Q: What does HSE06 give for Ti$_5$Zr (P$\bar{6}$2m, hexagonal)?
A: The computed band gap E$_g$ is 0.00 eV.

Task: estimate the WC result for LiAg$_2$BiCl$_6$ (R3, rhombohedral).
Answer: computed band gap E$_g$ 2.88 eV